When Sc in place of Zn at the 180° domain wall on (21-30) in wurtzite ZnO (an IDB* with a kink every 2½ cells, whose step moves those kinks, charge +1, one defect per 89 Å² of wall) is calculated with PBEsol on r²SCAN+rVV10 geometries (remark: not checked against measurements; uncorrected for its images' field, which can attract the wall), the binding energy of the defect to the domain wall, positive for attraction is 0.061 eV and the defect energy offset between the two domains, magnitude is 0.000 eV.

We ran r²SCAN+rVV10 on Mg in place of Hf at the 180° domain wall on (100) in polar orthorhombic (Pca21) HfO2 (with the tetragonal pattern reversed and the polar layers in register, charge -2, defect at (0, 0, 0) of the non-polar parent's cell, one defect per 51 Å² of wall) (remark: not checked against measurements; uncorrected for its images' field, which can attract the wall) and found that its binding energy of the defect to the domain wall, positive for attraction is 0.288 eV and its defect energy offset between the two domains, magnitude is 0.001 eV.

We ran HSE06 on r²SCAN+rVV10 geometries on a vacancy of oxygen at the 180-degree domain wall on (010) in polar orthorhombic (Pca21) Hf$_{0.5}$Zr$_{0.5}$O$_{2}$ (with the tetragonal pattern kept and the polar layers in register, cations ordered in planes that alternate along c, at -2% biaxial strain across the polar axis, charge 0, defect at (0.25, 0.75, 0.25) of the non-polar parent's cell, 3-fold O site, one defect per 53 Å² of wall) (remark: not checked against measurements) and found that its binding energy of the defect to the domain wall, positive for attraction is 0.149 eV and its defect energy offset between the two domains, magnitude is 0.009 eV.

When Si-for-Hf substitution at the (010)-plane 180° ferroelectric domain wall in o-phase (Pca2_1) HfO$_{2}$ (polar layers in register with the tetragonal pattern kept, -2% biaxial strain normal to the polar axis, 0 charge state, defect at non-polar parent-cell coordinates (0, 0, 0), one defect per 52 Å² wall area) is calculated with LDA on r²SCAN+rVV10 geometries (remark: not checked against measurements; the wall slides freely from some places; the wall is held partway through a step, so it depends on the defects' spacing), the binding energy of the defect to the domain wall, positive for attraction is 0.721 eV.

We ran r²SCAN on r²SCAN+rVV10 geometries on Ce in place of Hf at the 180° domain wall on (010) in polar orthorhombic (Pca21) Hf0.5Zr0.5O2 (with the tetragonal pattern kept and the polar layers in register, cations ordered in planes that alternate along c, charge 0, defect at (0, 0, 0) of the non-polar parent's cell, one defect per 53 Å² of wall) (remark: not checked against measurements; the wall slides freely from some places) and found that its binding energy of the defect to the domain wall, positive for attraction is 0.226 eV.

When Mg in place of Al paired with O in place of N at the 180° domain wall on (10-10) in wurtzite AlN (the zigzag inversion boundary IDB*, charge 0, defect at (0.333, 0.667, 0) and (-0.333, 0.333, 0) of the non-polar parent's cell, one defect per 185 Å² of wall) is calculated with r²SCAN on r²SCAN+rVV10 geometries (remark: not checked against measurements), the binding energy of the defect to the domain wall, positive for attraction is 0.215 eV and the defect energy offset between the two domains, magnitude is 0.000 eV.

We ran r²SCAN on r²SCAN+rVV10 geometries on Ba substituting for Al at the 180° domain wall on (11$\bar{2}$0) in wurtzite AlN (armchair inversion domain boundary, charge state -1, one defect per 107 Å² of wall area) (remark: not checked against measurements; a deeper place may be missing; uncorrected for its images' field, which can attract the wall) and found that its binding energy of the defect to the domain wall, positive for attraction is 0.079 eV.

When Fe substituting for Ti at the 180° domain wall on (110) in tetragonal PbTiO$_{3}$ (coherently strained on SrTiO$_{3}$, defect in the -1 charge state at (0.5, 0.5, 0.5) of the non-polar reference cell, areal defect density on the wall 1/91 Å⁻²) is calculated with HSE06 on r²SCAN+rVV10 geometries (remark: not checked against measurements; uncorrected for its images' field, which can attract the wall), the binding energy of the defect to the domain wall, positive for attraction is 0.034 eV and the defect energy offset between the two domains, magnitude is 0.001 eV.